Computed values

* Cu2IN2Sc [#119]: BLYP volume 15.6 Å³/atom
* Ge4Ni2PdPt [#6]: PET-OMat-S (machine-learned potential) bulk modulus 124 GPa